| formula | space group | case | method | remark | result |
|---|---|---|---|---|---|
| gaseous GeMe(OH)2⁻ | - | singlet, anion of: dihydroxo(methyl)germanium | ωB97X-D3(BJ) | - | charge on the Ge atom from Hirshfeld population analysis (HPA) -0.04 e; total Hirshfeld charge of the methyl group -0.29 e; Hirshfeld group charge of each hydroxido ligand -0.34 e |
| gaseous Sb(SiH3)2 | - | name: bis(silyl)antimony | ωB97M-V without VV10//ωB97X-D3(BJ) | not checked against measurements | orientationally averaged static electronic polarizability 15.9 Å^3 |
| gas-phase reaction Bi(tBu)3 → Bi(tBu)2 + tBu | - | - | CCSD(T)//PBE0-D3(BJ) | not checked against measurements | bond dissociation energy at 298 K (as an enthalpy) 177.9 kJ mol⁻¹ |
| quartz (silica) | P3$_2$21 | N–Ge complex (NO–GeSi), charge +1, spin 1, about C1 symmetry, nucleus: O with 1 Si at 1.63 Å and 1 Ge at 1.71 Å, 2.7 Å from the atom with the most spin | HSE06 | - | isotropic part of the ¹⁷O hyperfine tensor -8.07 MHz; axial component of the ¹⁷O hyperfine tensor, (A∥ − A$_{iso}$)/2 -2.87 MHz; quadrupolar coupling constant χ of oxygen-17 -6.75 MHz; electric field gradient asymmetry parameter 0.38; net unpaired spin inside the atomic Voronoi polyhedron 0.032 electrons; net s-electron spin within the atom's projector augmented-wave sphere 0.002 electrons |
| cubic copper | Fm-3m | in tension along [111], other stresses relaxed | r2SCAN | - | lowest vibrational frequency of a small supercell strained 10% in tension (rigid translations removed, imaginary shown as negative) 2.08 THz |
| adsorbed Ir cluster of size n = 2 on Rh(111) | - | lowest form found, unreacted with the surface | PBEsol | the same calculation in r2SCAN+rVV10 missed its lab check | energy gain per atom on clustering of isolated adatoms (positive if clustering is favorable) 0.54 eV; binding energy of one atom to the rest of the adsorbed cluster, relative to an isolated adatom (positive if bound) 1.08 eV; E$_f$/atom, referenced to the bulk metal 1.98 eV; binding energy per atom relative to free atoms (positive = bound) 6.40 eV |
| aqueous conversion of [MoF(OH)3(H2O)2] (distorted octahedral, triplet) to [MoF(OH)3(H2O)] (trigonal bipyramidal, triplet) | - | balanced by liquid water | PBE0-D3(BJ)/SMD//B3LYP-D4 with no outer waters | not checked against measurements | standard Gibbs energy difference (products − reactants) at 25 °C -11.3 kJ mol⁻¹ |
| O vacancy with added 2 H near the interface of amorphous HfO2 on monolayer WSe2 | - | 2.0 Å into the amorphous HfO2 from interface 1 | HSE06+D3(BJ) | one site in one model; the passivant doesn't stay bonded at the defect | net spin polarization N↑ − N↓ in charge state +4 0.00 μ_B |
| clean Ru(0001) | - | C atom (in C2H6N; bonded to 3 H and N; one of 2 alike) of the adsorbed product of the step Ti(NMe2)4 → Ti(NMe2)3* + NMe2*, coverage 0.99 per nm² | r2SCAN ΔSCF on r2SCAN+rVV10 geometries | its lab check passed, but had no case like this; the product may have lower forms | C 1s core-level binding energy (CLBE, Fermi-level reference, aligned to one measured peak) 285.25 eV |
| gaseous Cu(NH2)2 | - | name: diamidocopper | ωB97M-V//ωB97X-D3(BJ) | spin-contaminated | N 2p component of the MO emptied upon vertical ionization 86 %; Cu 3d component of the MO emptied upon vertical ionization 14 %; r.m.s. radius of the orbital that loses an electron on vertical ionisation 1.2 Å |
| removal of one fluorine atom from an isolated BiF$_2$ molecule to leave BiF | - | - | r2SCAN-D4//ωB97X-D3(BJ) | not checked against measurements | BDE at 0 K 3.85 eV |
| monoclinic ZrO$_2$(-111), hydroxylated (4.5 bridging OH per nm²) | - | MoCl5 adsorbed, 1.33 nm² cell | r2SCAN+rVV10 | includes a rearrangement of the surface | shortest Mo–O distance between the molecule and the surface (Mo in the molecule, O in the surface) 1.73 Å; shortest Cl–Zr distance between the molecule and the surface (Cl in the molecule, Zr in the surface) 2.79 Å; shortest Cl–H distance between the molecule and the surface (Cl in the molecule, H in the surface) 2.28 Å; maximum relative elongation of the molecule's Mo–Cl bonds on adsorption 15 %; net QTAIM (Bader) charge of the adsorbed species -0.65 e |
| aqueous cleavage of the Ge-H bond of GeH(GeH3)2-H (a cluster model of germanium) by water (helped by ethylenediamine) | - | 3 further explicit waters, etchant at 1 mol/L, associative path | ωB97M-V/SMD//B3LYP-D4 | this method missed its lab check | Gibbs free energy of the reactant complex relative to the separated reactants at 25 °C 23.3 kJ mol⁻¹; first transition-state free energy referenced to the reactants at infinite separation (germanium–oxygen bond formation, 25 °C) 130.3 kJ mol⁻¹; Gibbs free energy of the first intermediate (adduct) relative to the separated reactants at 25 °C 127.1 kJ mol⁻¹; ΔG of the second intermediate vs. separated reactants (bond broken, new group bound to the center, 25 °C) 140.1 kJ mol⁻¹; ΔG of the product complex vs. separated reactants (25 °C) 26.3 kJ mol⁻¹ |
| Cu$_2$O(100) slab with 5.6 bridge-bonded OH per nm² (native Cu oxide model) | - | reaction O-H* + MoF6 → O-MoF5* + HF, 1.43 nm² cell | r2SCAN+rVV10 | not checked against measurements; a structure isn't fully relaxed | ΔE$_{rxn}$ (separated reactants → separated products) -1.45 eV; E$_{des}$ of the gaseous product 0.74 eV |
| the gas-phase dissociative ionization e⁻ + Si(OMe)3(OEt) → Si(OMe)2(OEt) + OCH3⁺ (rearranged) + 2 e⁻ | - | - | B2GP-PLYP-D3(BJ)//ωB97X-D3(BJ) | not checked against measurements | thermodynamic threshold (T = 0 K) 12.49 eV |
| isolated system of one neutral manganese atom and one neutral strontium atom | - | lowest electronic state found, classical scattering by the repulsive part of the potential, by centre-of-mass energy | scalar-relativistic PBE0 | not checked against measurements | cross section for momentum transfer at an energy of 100 eV 3.79 Å²; cross section for momentum transfer at an energy of 300 eV 2.39 Å²; cross section for momentum transfer at an energy of 1000 eV 1.32 Å²; cross section for momentum transfer at an energy of 3000 eV 0.663 Å² |
| diamond cubic silicon | - | Fe in an interstitial position (Fe$_{i}$), charge +1, spin 3/2, about C3v symmetry, nucleus: Si with 4 Si at 2.35 to 2.36 Å, 4.53 Å from the atom with the most spin, mean of 3 alike | PBEsol on HSE06 geometries | the isotropic part lacks core polarization | ²⁹Si a$_{iso}$ -1.84 MHz; anisotropic ²⁹Si hyperfine constant b (A∥ = a + 2b) -0.36 MHz |
| electron-induced dipolar dissociation of gaseous RuH$_2$F into F⁻ and rearranged RuH$_2$⁺ | - | - | CCSD(T)//ωB97X-D3(BJ) | not checked against measurements; a species has a lower, rearranged form | thermodynamic threshold (T = 0 K) 8.24 eV |
| isolated system of one neutral hydrogen atom and one neutral copper atom | - | lowest electronic state found, head-on collision, by centre-of-mass energy | scalar-relativistic r2SCAN | not checked against measurements | distance of closest approach at 1 eV 0.971 Å; distance of closest approach at 3 eV 0.905 Å; distance of closest approach at 10 eV 0.769 Å; distance of closest approach at 30 eV 0.600 Å; distance of closest approach at 100 eV 0.4184 Å; distance of closest approach at 300 eV 0.2813 Å |
| nitrided SiO$_2$ on the (0001) and (000-1) faces of 4H-SiC | - | mean line of the regular Si atoms inside the amorphous SiO2 in a stack | PBEsol ΔSCF on HSE06 geometries | one small model of the interface; the frozen core made Si's shifts 12% too large in test molecules; includes this model's interface dipole | Si 2p BE shift (reference: mean peak position inside the 4H-SiC) 2.51 eV |
| gaseous Si(OEt)⁺ | - | singlet, cation of: ethoxosilicon | ωB97X-D3(BJ) | - | energy of zero-point vibrations 1.947 eV |
| SiH2N(CH3)2 adsorbed on Ru/Si-terminated CsCl-type RuSi(110) | - | - | optB88-vdW//rev-vdW-DF2 | the same calculation in rev-vdW-DF2 missed its lab check | E$_{form}$ using CH$_4$, NH$_3$, SiH$_4$ and H$_2$ gases as references -0.28 eV |
| gas-phase reaction Ba(dmamp)2 → Ba(dmamp) + dmamp | - | dmamp: 1-dimethylamino-2-methyl-2-propoxo | a collision-limit estimate on PBE0-D3(BJ) | not checked against measurements | upper-bound log10 k(p→∞) at 200 °C, with k in s⁻¹ -22.9; upper-bound log10 k(p→∞) at 300 °C, with k in s⁻¹ -15.1; upper-bound log10 k(p→∞) at 400 °C, with k in s⁻¹ -9.6 |
| bcc Mo(211) under a thin melt-quenched Ru layer | - | layer of 33 atoms per nm², mean of 2 samples, 146 Å² surface cell | r2SCAN + Boltzmann transport | this method missed its lab check; a learned potential made the layer; so thin a layer can crystallize, which makes the result depend on the cell; the samples are probably one ordered structure | surface diffuseness 1 − p (0 = fully specular) 0.635; one surface's contribution to (ρ − ρ$_0$)d in a thick film, averaged over all current directions 7.29 μΩ cm nm; surface-scattering contribution to the resistivity–thickness product per surface, thick-film limit, current along [1-1-1] 6.44 μΩ cm nm; surface-scattering contribution to the resistivity–thickness product per surface, thick-film limit, current along [01-1] 8.14 μΩ cm nm |
| bare TiN(100) slab | - | reaction HCOOH → CHO2* + H* (by C-H scission, on the surface's metal atoms), 1.16 nm² cell | RPBE//r2SCAN+rVV10 | not checked against measurements | energy of the adsorbed products relative to the separated reactants, with surface annealing 0.35 eV |
| corundum (alumina) | - | C substituting for Al (CAl), charge +1, C relaxed off the site, no free-carrier scattering, averaged over directions | r2SCAN + T-matrix and Boltzmann transport | this method missed its lab check on dopants that give free carriers; the defect's scattering is probably a little low | κ$_L$ at 300 K with 1 × 10¹⁷ defects/cm³ 39.5 W/m-K; lattice thermal conductivity κ$_L$ (300 K, 1e18 defects/cm³) 39.4 W/m-K; lattice thermal conductivity at 300 K for a defect concentration of 1 × 10¹⁹ cm⁻³ 38.1 W/m-K; lattice contribution to the thermal conductivity at 300 K with 1 × 10²⁰ defects per cm³ 30.3 W/m-K; phonon thermal conductivity at 300 K and a defect density of 1 × 10²¹ cm⁻³ 16.1 W/m-K |
| In-Ga-Zn oxide (amorphous, 1:2:1 metal atomic ratio) | - | O atom (bonded to 1 In and 2 Ga; 2.49 Å from the defect) at an O vacancy holding one H (charge -1; as H on metal; the missing O was bonded to 1 In, 2 Ga and 1 Zn; nearest metals Ga at 1.8 Å, In at 2.0 Å, In at 2.2 Å, Zn at 2.5 Å and In at 3.2 Å) | r2SCAN | such values missed their lab check; a learned potential made the glass; the structure isn't a minimum in HSE06; metals trap two of the electrons, and in HSE06 such forms are almost never as stable as charge +1 | ¹⁷O quadrupolar coupling constant C_Q 5.15 MHz; quadrupolar asymmetry parameter η$_Q$ 0.54 |
| hexagonal aluminum nitride | P6$_3$mc | wurtzite structure, in tension along [0001], other stresses relaxed | RPBE | not checked against measurements | nominal tensile strain at the stress maximum 15 % |
| a free-standing (112) film of 6 cation layers cut from anatase (I41/amd) TiO2 | - | with 1 HF taken up on each face per 29 Å² cell | HSE06 on r2SCAN+rVV10 geometries | this method missed its lab check; sensitive to the arrangement of H; the k-mesh can miss a band edge | depth of the bulk valence band maximum below the average of the two surface vacuum levels 9.09 eV |
| Si$_{0.5}$Ge$_{0.5}$(100) (2×1) reconstruction with one H on each atom of the dimers | - | etch step (*Ge)2(*SiH)GeH + I(g) → (*Ge)2(*SiH)Ge• + HI(g) (I• taking H), 1.22 nm² cell | HSE06-D3(BJ)//r2SCAN+rVV10 with a ωB97M-V cluster correction | not checked against measurements; one random arrangement of the alloy; without the halogen atom's spin-orbit coupling | ΔE$_{rxn}$ (separated reactants → separated products) -0.08 eV |
| one Li atom on a free-standing octahedral (1T) TiS$_2$ monolayer missing one S atom from its upper face | - | - | RPBE on r2SCAN+rVV10 geometries | the same calculation in r2SCAN+rVV10 missed its lab check | −ΔE$_{ads}$ at the most stable site, relative to the free atom 3.10 eV; ΔE$_{TS}$ for atom permeation, referenced to the gas-phase atom -0.95 eV; energy of the lowest-energy site referenced to the adatom on the pristine sheet 0.07 eV; energy at the through-sheet saddle point with respect to an adatom on the defect-free sheet 2.22 eV |
| CH$_3$NH$_2$* -> CH$_3$NH* + H* on PtSi(011) with Si termination, in the b < a < c setting | - | - | optB88-vdW//rev-vdW-DF2 | not checked against measurements | surface reaction energy ΔE, each adsorbate in its own cell -0.54 eV |